LDA against the same mixture run on CaLaRh2P2 in Imm2, orthorhombic, compare: mixture finished: E(compound) − E(competing-phase mixture) in DFT-LDA = 28 meV per atom